Computed values

Formula	Symmetry	Method	Gap slope with pressure [meV/GPa]	Theoretical gap slope with log volume [eV]	Theoretical least direct gap slope with log volume [eV]	Hydrostatic bulk modulus [GPa]
orthorhombic CdSnSCl2	No. 63	r2SCAN+rVV10	-41.2	1.16	2.24	28.2
orthorhombic Li3AlSiO5	No. 33	r2SCAN meta-GGA	57.9	-5.21	-5.48	89.9
monoclinic BaSe2F10	No. 15	r2SCAN+rVV10	-18.0	0.52	0.28	29.0
sulvanite Cu3VS4	-	r2SCAN meta-GGA	13.4	-0.62	-1.19	46.7